Calculated properties

Task: estimate the DFT (LDA) result for layered hexagonal Al₀.₆₇Sc₀.₃₃N (flatness imposed) with an As content of 2.08% on the anion sublattice (no applied stress, one SQS realization with cell contents Al₃₂Sc₁₆N₄₇As) (remark: not checked against measurements).
Answer: lattice parameter a 3.418 Å and c-axis length 4.290 Å

Q: What does r²SCAN ΔSCF on r²SCAN+rVV10 geometries give for a C atom (bonded to H and 2 C; one of 5 alike) of intact adsorbed aniline on clean Cu(111) (θ = 1.14 nm⁻²) (remark: not checked against measurements)?
A: The core-level C 1s binding-energy shift (relative to C bonded to H and 2 C in gaseous aniline, a mean over 5 such atoms, after adding the adsorbate-free surface's work function) is -0.46 eV, the initial-state part of the C 1s shift (relative to C bonded to H and 2 C in gaseous aniline, a mean over 5 such atoms, after adding the adsorbate-free surface's work function) is 1.94 eV and the final-state (screening) part of the C 1s shift (relative to C bonded to H and 2 C in gaseous aniline, a mean over 5 such atoms, after adding the adsorbate-free surface's work function) is -2.40 eV.

Task: estimate the DFT-r2SCAN result for an O atom (bonded to 3 In and 1 Zn; 2.74 Å from the defect) at an O vacancy holding one H (charge -1; as H on metal; the missing O was bonded to 4 Zn; nearest metals Zn at 1.6 Å, Zn at 1.6 Å, Zn at 1.8 Å, Zn at 2.1 Å and Zn at 3.3 Å) in amorphous indium zinc oxide with an atomic In:Zn ratio of 1:2 (remark: not checked against measurements; a learned potential made the glass; it may ionize in a larger cell; metals trap two of the electrons, and in HSE06 such forms are almost never as stable as charge +1; without the cell's charged background, about 0.2 eV higher per unit of positive charge; with the core hole its sign may differ).
Answer: O 1s binding energy shift without final-state effects, relative to the O average in the defect-free film -0.28 eV and O 1s BE shift (initial state only, same atom, defective minus pristine) -0.21 eV

Q: What does DFT-HSE06 give for Si on the C site neighboring Si-site vanadium in 4H-SiC (most stable geometry for each charge state) (remark: not checked against measurements)?
A: The formation energy change ΔE_form at the VBM for defect charge +1 and a -1.5% hydrostatic change in cell volume is 323 meV, the formation energy change ΔE_form at the VBM for defect charge +1 and a +1.5% hydrostatic change in cell volume is -316 meV, the strain-induced shift in formation energy under -2% in-plane biaxial strain on (001), q = +1, EF = E_VBM is 1147 meV, the strain-induced shift in formation energy under +2% in-plane biaxial strain on (001), q = +1, EF = E_VBM is -926 meV, the E_form(ε = -1%) − E_form(ε = 0), uniaxial σ ∥ [100], q = +1, EF = EV, lowest-energy orientation is 271 meV and the E_form(ε = +1%) − E_form(ε = 0), uniaxial σ ∥ [100], q = +1, EF = EV, lowest-energy orientation is -173 meV.

Q: What does DFT-r2SCAN give for a Zn atom (bonded to 3 O and 1 H; to 4 O without the defect; 1.73 Å from the defect) at an O vacancy holding one H (charge +1; as H on metal; the missing O was bonded to 1 In and 3 Zn; nearest metals Zn at 2.1 Å, Zn at 2.2 Å, Zn at 2.4 Å, In at 2.4 Å and Zn at 3.1 Å) in amorphous indium zinc oxide with an atomic In:Zn ratio of 1:5 (remark: such values missed their lab check; a learned potential made the glass)?
A: The C_Q (e²qQ/h) of ⁶⁷Zn is 14.1 MHz and the quadrupole asymmetry parameter η is 0.44.

Q: What does HSE06 on r²SCAN geometries give for heavily silicon-doped InN (P63mc, 6.25% of the indium replaced, 2.0×10²¹ dopant atoms/cm³) (neutral dopants in a periodic supercell, undoped r2SCAN lattice parameters, without SOC) (remark: this method missed its lab check)?
A: The EF − EV is 2.498 eV, the shift of the absorption edge to higher energy is 2.117 eV, the m*_opt (electrons) is 0.553 m_0 and the ħω_p is 2.24 eV.

Task: estimate the rev-vdW-DF2 result for an ordered monolayer of the phosphonic acid C18H39O3P (R-PO(OH)2 → RPO3* + H2, R = octadecyl) on clean Ag(111) (Γ = 4.63 molecules nm⁻², 1/cell) (remark: not checked against measurements).
Answer: grafting energy per molecule from the vapour onto the ungrafted surface (favourable when negative) -1.00 eV, reaction energy per unit area relative to the uncoated surface and gas-phase molecules (negative = favorable) -4.7 eV/nm² and work function of the bare surface 4.77 eV

Task: estimate the rev-vdW-DF2 result for the band of the Mo-N stretch of N bonded to Mo and Si (mixed with the Si-N stretch of N bonded to Mo and Si; twist of NH2 bonded to two Si; one mode per cell) at the reacting site after the step N-H* + MoF6 → N-MoF5* + HF on β-Si₃N₄(0001) with 6.0 NH₂/nm² and 6.0 NH/nm² (simulation cell of 1.5 nm²) (remark: not checked against measurements; other bonds also changed, which the equation doesn't show; the product may have lower forms).
Answer: IIR per cell (E ⊥ surface) 210 km/mol

Q: What does HSE06 on r²SCAN+rVV10 geometries give for Hf₀.₅Zr₀.₅O₂:Ba (3.12 cat%) in the monoclinic P21/c phase with compensating V_O on 1.56% of sites (+1% biaxial strain relative to the polar phase's (111) plane, lowest-energy orientation for this phase, one Zr₁₆Hf₁₅BaO₆₃ SQS cell) (remark: not checked against measurements)?
A: The ΔE relative to the polar Pca2_1 film is 32.9 meV per formula unit.

Task: estimate the B2GP-PLYP-D3(BJ)//ωB97X-D3(BJ) result for gaseous Fe(C6H6)(C4H6) (name: (benzene)(butadiene)iron) (remark: not checked against measurements; the double hybrid and the other functionals disagree; spin-contaminated; the ion is at best metastable).
Answer: adiabatic electron affinity (AEA) -1.24 eV and anion VDE 2.01 eV

Task: estimate the rev-vdW-DF2 result for the band of the symmetric Co-C stretch of CH bonded to two C and Co (one mode per cell) at the reacting site after the step CoCp(CO)2 → Co(C5H5)(CO)* + CO* on clean Mo(110) (simulation cell of 1.1 nm²) (remark: such values missed their lab check in r2SCAN+rVV10; the product may have lower forms).
Answer: harmonic frequency 394 cm^-1

Q: What does binary-encounter-Bethe (BEB) theory on G0W0 levels//ωB97X-D3(BJ) give for gaseous TaCl3(OH) (name: trichloro(hydroxo)tantalum) (remark: not checked against measurements)?
A: The total ionization cross section at an incident electron energy of 8 eV is 0.0671 Å², the total ionization cross section at an incident electron energy of 10 eV is 0.299 Å², the total ionization cross section at an incident electron energy of 12 eV is 0.547 Å², the total ionization cross section at an incident electron energy of 15 eV is 2.68 Å², the total ionization cross section at an incident electron energy of 20 eV is 6.80 Å² and the total ionization cross section at an incident electron energy of 30 eV is 12.1 Å².

Q: What does optB86b-vdW on r²SCAN geometries give for Ag diffusion by exchange with a vacancy in TaN [P-62m] (substituting for Ta, as a complex with a vacant Ta site) (remark: not checked against measurements; activation energies built on it missed their lab check)?
A: The activation energy for migration in the [001] direction is 4.26 eV, the upper bound on the migration barrier for three-dimensional diffusion is 5.69 eV and the highest saddle-point energy for solute jumps, relative to the most stable solute–vacancy pair is 4.12 eV.

Task: estimate the RPBE//rev-vdW-DF2 result for the loss of one Cl atom from adsorbed AlHCl₂ to the Co(0001) surface, leaving AlHCl* and Cl* (remark: a bond is so stretched that an adsorbate may be little more than its pieces; the saddle has no imaginary mode on a rigid slab).
Answer: transition-state energy relative to the adsorbed reactant 0.04 eV

Task: estimate the LAK on r²SCAN geometries result for an O atom (bonded to 2 In and 1 Zn; 2.70 Å from the defect) at an O vacancy holding two H (charge 0; as two H on metals; the missing O was bonded to 2 In and 2 Zn; nearest metals Zn at 2.0 Å, In at 2.1 Å, Zn at 2.5 Å, In at 2.7 Å and In at 3.4 Å) in amorphous In-Zn oxide (In:Zn = 1:1) (remark: such values missed their lab check; a learned potential made the glass; the structure isn't a minimum in HSE06).
Answer: electric quadrupole coupling constant C_Q of the O-17 nucleus 3.60 MHz

Q: What does r²SCAN with half a core hole give for an O atom (neighbours Ga at 1.80 Å (which has 4 O), Zn at 1.88 Å (4 O), Ga at 2.02 Å (5 O)) in amorphous gallium zinc oxide with an atomic Ga:Zn ratio of 2:1 (quenched, defect-free, sample ID 1, 1 eV broadening applied, energy calibrant: measured ZnO peak) (remark: not checked against measurements; a learned potential made the glass)?
A: The O K-edge absorption cross section at the 1st of 3 peaks is 1.16 Mb, the O K-edge XAS intensity at the top of peak 2 of 3 (as a cross section) is 0.79 Mb and the O K-edge absorption cross section at the 3rd of 3 peaks is 0.63 Mb.

Q: What does ωB97X-D3(BJ) give for the precursor complex in the gas-phase ligand metathesis of CuI with SiH(CH₃)₃ giving CuH and SiI(CH₃)₃ (in the singlet electronic state)?
A: The Si–I distance (bond formed in the reaction) is 4.65 Å and the Mayer bond order (MBO) of the Si–I bond created during the reaction is 0.00.

Task: estimate the PBEsol ΔSCF on r²SCAN+rVV10 geometries result for a Ta atom (in F4Ta; bonded to 4 F, and to Si of the surface) of reacted TaF5 (split into F4Ta (on Si) and F (on Si)) on bare Pnma-NiSi(010) (shortest cell edge along b) (θ = 0.89 nm⁻²) (remark: its lab check passed, but had no case like this; the thin slab distorts; the surface is metastable, as it has a lower form; its calibration, in a metal, may not carry over; other products may be lower; less sure for a transition metal in a compound).
Answer: binding energy of the Ta 4f7/2 photoemission line (zero at the Fermi level, calibrated using one measured line) 25.08 eV

Task: estimate the PBEsol on rescaled r²SCAN geometries result for diffusion of interstitial B in WC [P-6m2] (path involves C kick-out, forming B_C) (remark: not checked against measurements; a lower path may have been missed).
Answer: migration energy for three-dimensional diffusion excluding zero-point energy 5.59 eV and energy barrier to diffusion in 3D with zero-point vibrational energy from r2SCAN 5.58 eV

Q: What does rev-vdW-DF2 give for the loss of one H atom from adsorbed CHC(O)CHCO to the Rh(100) surface, leaving CC(O)CHCO* and H*?
A: The C-H bond length in the transition state (breaking bond) is 1.46 Å, the imaginary frequency of the transition state (magnitude, rigid slab) is 535 cm^-1, the Q_ads^TS (Bader, net) is -0.96 e and the zero-point energy contribution to the forward activation barrier is -0.14 eV.

Task: estimate the HISS result for an oxygen vacancy (V_O) in the vicinity of the β-Ga₂O₃(-201)/amorphous Al₂O₃ interface (1.1 Å into the amorphous Al2O3 from interface 1, at a site bonded to 3 Al, Fermi level at the VBM of β-Ga2O3, against O2 molecules) (remark: one site in one model; not checked against measurements).
Answer: formation energy, charge state +1 2.91 eV and formation energy, charge state 0 7.03 eV

Task: estimate the r²SCAN+rVV10//rev-vdW-DF2 result for the reaction CuCl* → Cu* + Cl* on Al-terminated θ-CuAl₂(001) precovered with 6.2 C₂H₅ per nm² (A = 1.46 nm²) (remark: the same calculation in rev-vdW-DF2 missed its lab check on clean surfaces' barriers; the surface itself rearranges; the layer rearranges into a lower form than its reference; an adsorbed atom has sunk below the surface; the layer has a lower arrangement that the search missed).
Answer: transition-state energy relative to the separately adsorbed products 1.47 eV

Task: estimate the RPBE//r²SCAN+rVV10 result for the reaction NH3(g) + C2H5* → NH2* + C2H6(g) (exchange with a surface group; the molecule's H atom bonds to the surface group's C atom, and the rest of the molecule stays on the surface) at a surface In atom on otherwise clean InN(10-10) surface (next to an H-covered N atom, in-plane cell area 1.61 nm²) (remark: not checked against measurements; the barrier may be largely the molecule's release from another site).
Answer: activation energy with respect to the adsorbed reactant 1.49 eV, relative energy of the transition state (zero = separated reactants) 0.59 eV and reverse barrier height with respect to the products in their adsorbed state 0.54 eV

Q: What does DFT-r2SCAN give for an O atom (bonded to 2 In and 1 Ga at 1.80 to 2.32 Å) in amorphous indium gallium oxide with an atomic In:Ga ratio of 2:1 (pristine, quenched model 3) (remark: such values missed their lab check; a learned potential made the glass)?
A: The electric quadrupole coupling constant C_Q of the O-17 nucleus is 4.54 MHz and the quadrupole asymmetry parameter η is 0.20.